Relaxed structures from a DFT study of Cl on O's site in Ga2O3 (C2/m); at a 3-fold site of O

They can include metastable forms, forms that only their symmetry keeps from distorting, and reference structures, such as a clean host or a free molecule. Many lattices were held, and may come from another functional. Learned potentials proposed many of the starting structures, and made any amorphous part.

A supercell with the defect (1 Cl, 32 Ga and 47 O atoms, charge +1), relaxed in r2SCAN:
80
Lattice="-7.5171 -1.5199 5.6388 -6.1283 7.5996 -0.0022 -4.7395 -7.5996 -5.6432" pbc="T T T"
O -8.843 -2.989 -5.239
Ga -6.946 -6.071 -4.607
Ga -6.923 -3.025 -4.565
O -5.055 -6.075 -4.265
O -11.18 -1.512 -4.253
Ga -4.056 -4.558 -3.984
Ga -10.192 -3.025 -3.951
Ga -10.182 0.008 -4.005
O -7.363 -7.597 -3.476
O -7.319 -4.567 -3.435
O -7.325 -1.524 -3.424
O -9.647 -0.007 -2.261
O -9.689 -6.07 -2.201
O -9.683 -3.043 -2.201
O -3.569 -1.549 -2.165
O -9.671 3.023 -2.225
Ga -6.839 -4.583 -1.656
Ga -6.816 -1.538 -1.666
Ga -13.011 0.003 -1.726
Ga -6.813 1.514 -1.679
Ga -12.961 -3.021 -1.64
O -11.961 -4.542 -1.363
O -5.831 -3.066 -1.374
O -11.966 -1.484 -1.37
O -5.804 -0.008 -1.406
O -11.962 1.489 -1.375
O -5.816 3.044 -1.409
Ga -10.017 -1.517 -1.097
Ga -10.012 1.504 -1.109
Ga -10.065 -7.581 -1.048
Ga -10.061 -4.547 -1.039
Ga -3.927 -3.099 -1.04
Ga -3.979 -0.151 -0.884
O -8.183 -4.553 -0.356
O -8.143 -1.517 -0.363
O -14.285 0.007 -0.353
O -8.138 1.51 -0.372
O -14.31 -3.039 -0.349
O -2.05 -0.025 -0.343
O -8.164 4.543 -0.347
O -10.189 0 0.24
O -10.243 -6.08 0.345
O -16.367 -1.504 0.335
O -4.107 1.527 0.31
O -10.221 -3.012 0.357
O -4.107 -1.587 0.401
O -10.211 3.003 0.352
Ga -8.324 -3.044 1.032
Ga -14.518 -1.535 1.048
Ga -8.29 0 1.026
Ga -14.521 1.542 1.046
Ga -8.314 3.037 1.039
Ga -11.765 -0.003 1.14
Ga -8.328 6.051 1.063
O -12.607 -1.575 1.345
O -6.383 -0.001 1.342
O -12.611 1.568 1.339
O -6.398 3.046 1.347
O -12.544 -4.545 1.394
O -6.418 -3.069 1.386
Ga -11.524 -3.039 1.692
Ga -5.458 -1.542 1.699
Ga -5.419 1.526 1.674
Ga -11.528 3.03 1.678
O -8.737 -4.547 2.207
O -8.62 -1.525 2.185
O -14.82 0.002 2.194
O -8.619 1.525 2.186
O -8.684 4.547 2.222
Cl -10.791 0 3.201
O -11.068 6.101 3.445
O -11.085 3.056 3.461
Ga -8.219 -1.53 3.98
Ga -8.213 1.541 3.981
Ga -14.363 3.043 3.967
O -7.24 0.003 4.275
O -13.354 4.553 4.278
Ga -11.442 4.596 4.589
Ga -11.502 1.666 4.749
O -9.562 1.549 5.301

A supercell with the defect (1 Cl, 32 Ga and 47 O atoms, charge +1), relaxed in HSE06:
80
Lattice="-7.5171 -1.5199 5.6388 -6.1283 7.5996 -0.0022 -4.7395 -7.5996 -5.6432" pbc="T T T"
O -8.842 -2.992 -5.228
Ga -6.942 -6.071 -4.604
Ga -6.918 -3.025 -4.561
O -5.049 -6.076 -4.273
O -11.174 -1.514 -4.261
Ga -4.062 -4.559 -3.989
Ga -10.199 -3.026 -3.951
Ga -10.188 0.007 -4.01
O -7.336 -7.597 -3.473
O -7.296 -4.566 -3.431
O -7.297 -1.522 -3.422
O -9.671 -0.007 -2.266
O -9.715 -6.069 -2.204
O -9.709 -3.042 -2.201
O -3.594 -1.552 -2.168
O -9.697 3.02 -2.228
Ga -6.835 -4.581 -1.652
Ga -6.808 -1.536 -1.662
Ga -13.004 0.003 -1.723
Ga -6.805 1.514 -1.676
Ga -12.956 -3.023 -1.638
O -11.969 -4.545 -1.36
O -5.837 -3.065 -1.368
O -11.972 -1.487 -1.37
O -5.804 -0.006 -1.399
O -11.968 1.49 -1.376
O -5.818 3.044 -1.402
Ga -10.069 -7.58 -1.05
Ga -10.02 -1.516 -1.101
Ga -10.015 1.502 -1.114
Ga -10.065 -4.548 -1.04
Ga -3.929 -3.103 -1.044
Ga -3.98 -0.158 -0.88
O -8.187 -4.553 -0.365
O -14.313 -3.039 -0.359
O -8.145 -1.516 -0.373
O -14.289 0.007 -0.366
O -2.053 -0.027 -0.351
O -8.14 1.509 -0.383
O -8.168 4.541 -0.357
O -10.191 -0.001 0.239
O -16.363 -1.505 0.344
O -4.104 1.527 0.32
O -10.239 -6.081 0.356
O -10.22 -3.015 0.368
O -4.104 -1.583 0.411
O -10.211 3.006 0.362
Ga -8.324 -3.045 1.036
Ga -14.512 -1.534 1.048
Ga -8.287 0 1.026
Ga -14.516 1.541 1.048
Ga -8.315 3.036 1.041
Ga -11.756 -0.002 1.145
Ga -8.324 6.051 1.066
O -12.597 -1.568 1.334
O -6.38 -0.001 1.34
O -12.601 1.563 1.326
O -6.396 3.045 1.344
O -12.538 -4.546 1.389
O -6.415 -3.067 1.382
Ga -11.532 -3.038 1.688
Ga -5.464 -1.542 1.695
Ga -5.427 1.525 1.671
Ga -11.537 3.03 1.676
O -8.709 -4.55 2.211
O -8.606 -1.523 2.185
O -14.793 0.001 2.196
O -8.603 1.523 2.186
O -8.661 4.548 2.223
Cl -10.789 0.002 3.208
O -11.096 6.102 3.442
O -11.111 3.059 3.46
Ga -8.217 -1.527 3.98
Ga -8.212 1.539 3.982
Ga -14.355 3.043 3.972
O -7.247 0.004 4.278
O -13.36 4.556 4.281
Ga -11.444 4.6 4.585
Ga -11.505 1.674 4.758
O -9.564 1.551 5.296

A supercell with the defect (1 Cl, 32 Ga and 47 O atoms, charge +1), relaxed in PBEsol:
80
Lattice="-7.5171 -1.5199 5.6388 -6.1283 7.5996 -0.0022 -4.7395 -7.5996 -5.6432" pbc="T T T"
O -8.844 -2.989 -5.24
Ga -6.944 -6.071 -4.604
Ga -6.922 -3.026 -4.561
O -5.052 -6.075 -4.263
O -11.178 -1.512 -4.252
Ga -4.057 -4.557 -3.984
Ga -10.183 0.008 -4.005
Ga -10.193 -3.026 -3.949
O -7.368 -7.596 -3.474
O -7.324 -4.566 -3.434
O -7.331 -1.524 -3.424
O -9.641 -0.007 -2.263
O -9.683 -6.069 -2.201
O -9.677 -3.043 -2.2
O -3.562 -1.548 -2.166
O -9.664 3.024 -2.226
Ga -6.84 -4.582 -1.656
Ga -6.814 -1.536 -1.667
Ga -13.008 0.003 -1.725
Ga -6.813 1.514 -1.68
Ga -12.961 -3.022 -1.642
O -11.965 -4.543 -1.365
O -5.834 -3.066 -1.375
O -11.968 -1.486 -1.368
O -5.805 -0.007 -1.41
O -11.965 1.491 -1.374
O -5.818 3.043 -1.413
Ga -10.067 -7.582 -1.051
Ga -10.018 -1.517 -1.101
Ga -10.013 1.504 -1.114
Ga -10.063 -4.547 -1.041
Ga -3.928 -3.099 -1.044
Ga -3.98 -0.149 -0.887
O -8.183 -4.553 -0.355
O -8.142 -1.517 -0.362
O -14.285 0.007 -0.352
O -8.138 1.51 -0.371
O -14.31 -3.04 -0.349
O -2.049 -0.024 -0.341
O -8.164 4.543 -0.347
O -10.189 -0.001 0.236
O -10.245 -6.08 0.344
O -16.368 -1.505 0.333
O -4.108 1.526 0.309
O -10.222 -3.012 0.356
O -4.107 -1.587 0.4
O -10.212 3.003 0.351
Ga -8.323 -3.045 1.035
Ga -14.517 -1.535 1.05
Ga -8.288 0 1.029
Ga -14.521 1.541 1.05
Ga -8.314 3.037 1.041
Ga -11.762 -0.003 1.142
Ga -8.327 6.052 1.067
O -6.381 -0.001 1.342
O -12.609 1.565 1.345
O -6.396 3.045 1.346
O -12.541 -4.544 1.394
O -6.416 -3.069 1.387
O -12.605 -1.572 1.351
Ga -11.524 -3.037 1.692
Ga -5.458 -1.543 1.698
Ga -5.42 1.525 1.676
Ga -11.528 3.028 1.679
O -8.743 -4.548 2.208
O -8.628 -1.525 2.184
O -14.828 0.001 2.194
O -8.626 1.524 2.185
O -8.691 4.547 2.221
Cl -10.771 0.001 3.203
O -11.062 6.101 3.443
O -11.08 3.055 3.461
Ga -8.219 -1.529 3.979
Ga -8.215 1.539 3.98
Ga -14.362 3.043 3.966
O -7.242 0.004 4.274
O -13.357 4.554 4.277
Ga -11.442 4.596 4.584
Ga -11.506 1.665 4.748
O -9.562 1.548 5.303

A supercell with the defect (1 Cl, 32 Ga and 47 O atoms, charge +1), relaxed in RPBE:
80
Lattice="-7.5171 -1.5199 5.6388 -6.1283 7.5996 -0.0022 -4.7395 -7.5996 -5.6432" pbc="T T T"
O -8.852 -2.988 -5.255
Ga -6.952 -6.071 -4.605
Ga -6.931 -3.027 -4.554
O -5.061 -6.074 -4.244
O -11.188 -1.511 -4.232
Ga -4.053 -4.555 -3.98
Ga -10.177 0.008 -4
Ga -10.185 -3.025 -3.948
O -7.421 -7.595 -3.476
O -7.371 -4.569 -3.43
O -7.385 -1.528 -3.416
O -9.595 -0.006 -2.265
O -9.628 -6.071 -2.205
O -9.627 -3.043 -2.208
O -3.511 -1.546 -2.171
O -9.617 3.026 -2.232
Ga -6.845 -4.585 -1.661
Ga -6.82 -1.539 -1.67
Ga -13.021 0.003 -1.738
Ga -6.817 1.514 -1.683
Ga -12.966 -3.02 -1.644
O -11.954 -4.54 -1.38
O -5.826 -3.068 -1.39
O -11.963 -1.481 -1.371
O -5.802 -0.009 -1.424
O -11.959 1.486 -1.377
O -5.816 3.047 -1.429
Ga -10.056 -7.583 -1.057
Ga -3.919 -3.096 -1.052
Ga -10.007 -1.517 -1.107
Ga -10.002 1.506 -1.119
Ga -10.052 -4.546 -1.049
Ga -3.974 -0.141 -0.905
O -8.126 1.51 -0.359
O -8.172 -4.553 -0.343
O -14.298 -3.041 -0.335
O -8.131 -1.517 -0.349
O -14.267 0.007 -0.334
O -2.038 -0.021 -0.333
O -8.153 4.545 -0.335
O -10.194 -0.001 0.238
O -10.256 -6.079 0.332
O -10.231 -3.008 0.342
O -16.379 -1.504 0.321
O -4.118 1.526 0.292
O -10.219 2.998 0.337
O -4.118 -1.591 0.384
Ga -8.326 -3.044 1.04
Ga -8.294 0 1.04
Ga -8.317 3.037 1.047
Ga -14.53 -1.538 1.062
Ga -11.789 -0.003 1.112
Ga -14.534 1.544 1.061
Ga -8.338 6.051 1.07
O -12.548 -4.541 1.405
O -6.419 -3.073 1.403
O -12.619 -1.576 1.381
O -6.384 -0.001 1.356
O -12.622 1.57 1.374
O -6.399 3.044 1.358
Ga -11.512 -3.036 1.695
Ga -5.45 -1.544 1.703
Ga -5.407 1.525 1.68
Ga -11.514 3.025 1.683
O -8.797 -4.542 2.213
O -8.662 -1.528 2.191
O -14.88 0.002 2.202
O -8.662 1.528 2.192
O -8.737 4.547 2.228
Cl -10.775 0.001 3.188
O -11.007 6.1 3.439
O -11.022 3.051 3.454
Ga -8.219 -1.53 3.979
Ga -8.216 1.542 3.98
Ga -14.37 3.045 3.961
O -7.231 0.005 4.263
O -13.345 4.551 4.269
Ga -11.429 4.592 4.575
Ga -11.5 1.658 4.73
O -9.551 1.545 5.311
